Calculated properties

HSEsol gives LaGaTe2 (lanthanum gallium telluride) (Cmcm) a volumetric mass density of 6.00 g/cc and a signed distance to the hull of all other phases (positive above) of 47 meV per atom.
r²SCAN predicts that MnGa4O8 (manganese gallium oxide) (C2/m) has a volumetric mass density of 5.44 g/cc, a signed distance to the hull of all other phases (positive above) of 8 meV per atom and an energy of cohesion of 4.93 eV atom⁻¹.
r²SCAN gives intermetallic V6CoNi (Pm-3) a volumetric mass density of 7.11 g/cc, a signed distance to the hull of all other phases (positive above) of 3 meV per atom, an energy of cohesion of 4.84 eV atom⁻¹ and a N(EF) of 0.98 per eV per atom.
r²SCAN gives In5Ge (indium germanide) (Cmmm) a volumetric mass density of 7.03 g/cc, an energy of cohesion of 2.54 eV atom⁻¹ and a N(EF) of 0.44 per eV per atom.
r2SCAN+D4 predicts that Sb4S3 (R-3m) has a volumetric mass density of 5.19 g/cc, a signed distance to the hull of all other phases (positive above) of 78 meV per atom and a N(EF) of 0.03 per eV per atom.
r2SCAN+rVV10 predicts that AlSiSe3 (P-31m) has a volumetric mass density of 4.25 g/cc, a signed distance to the hull of all other phases (positive above) of 1 meV per atom and an energy of cohesion of 4.06 eV atom⁻¹.
r2SCAN+U predicts that Tl2Ni3F8 (R-3m) has a volumetric mass density of 5.81 g/cc and a signed distance to the hull of all other phases (positive above) of 45 meV per atom.
r²SCAN gives Cd2OTe (I-42d) a volumetric mass density of 6.43 g/cc, a signed distance to the hull of all other phases (positive above) of 125 meV per atom and an energy of cohesion of 2.60 eV atom⁻¹.
r²SCAN gives B2 FeRh (Pm-3m) a volumetric mass density of 9.84 g/cc, a signed distance to the hull of all other phases (positive above) of -32 meV per atom, an energy of cohesion of 5.29 eV atom⁻¹ and a N(EF) of 0.86 per eV per atom.
r²SCAN gives La2SeF4 (R-3m) a volumetric mass density of 6.10 g/cc, a signed distance to the hull of all other phases (positive above) of -16 meV per atom and an energy of cohesion of 6.01 eV atom⁻¹.
r2SCAN+rVV10 predicts that KNd(CO3)2 (Pc) has a volumetric mass density of 3.82 g/cc and a signed distance to the hull of all other phases (positive above) of -36 meV per atom.
In experiments on Rb2Hg3Sn2S8 (monoclinic), the density is 4.77 g/cm³ (from X-ray cell). r2SCAN+rVV10 gives Rb2Hg3Sn2S8 (rubidium mercury tin sulfide) (P2_1/c) a volumetric mass density of 4.78 g/cc, a signed distance to the hull of all other phases (positive above) of 8 meV per atom and an energy of cohesion of 3.01 eV atom⁻¹.
r²SCAN gives Ta4Ga2C (tantalum gallium carbide) (Pbam) a volumetric mass density of 13.21 g/cc, a signed distance to the hull of all other phases (positive above) of 120 meV per atom, an energy of cohesion of 6.83 eV atom⁻¹ and a N(EF) of 0.37 per eV per atom.
r²SCAN gives intermetallic LiCu (Fd-3m) a volumetric mass density of 4.67 g/cc, a signed distance to the hull of all other phases (positive above) of 43 meV per atom, an energy of cohesion of 2.73 eV atom⁻¹ and a N(EF) of 0.34 per eV per atom.
r²SCAN gives Ag2BeGeO4 (Pc) a volumetric mass density of 6.32 g/cc, a signed distance to the hull of all other phases (positive above) of 24 meV per atom and an energy of cohesion of 4.57 eV atom⁻¹.
r²SCAN predicts that intermetallic Sc2RuAl3 (P6_3/mmc) has a volumetric mass density of 4.38 g/cc, a signed distance to the hull of all other phases (positive above) of -57 meV per atom, an energy of cohesion of 4.89 eV atom⁻¹ and a N(EF) of 0.64 per eV per atom.